{"formula": "CdSnAsSb", "sg": "Cc", "case": "Ag_Cd, 1 of 8 replaced", "xc": "HSE06", "substitution energy [eV]": 1.1}
{"formula": "Mg2Pb5Se7", "sg": "P-1", "case": "Na substituting for Mg, 1 in 4", "xc": "PET-OMAD-S (machine-learned potential)", "substitution energy [eV]": 0.5}
{"formula": "MgTiGa2", "sg": "P4/mmm", "case": "Sn_Mg, 1 of 8 replaced", "xc": "HSE06", "substitution energy [eV]": 0.8}
{"formula": "Si8Ge3Sn5", "sg": "P1", "case": "B_Si (site 5 of 8), 1 of 16 replaced", "xc": "PET-OMat-S (machine-learned potential)", "substitution energy [eV]": 0.6}